DFT results

* Zr4TiC4 [I4/m]: r2SCAN formation energy from the elements -0.95 eV atom⁻¹
* Ga2AlN2P [P63mc]: LDA DOS within ~0.4 eV of EF 0.066 states/eV per atom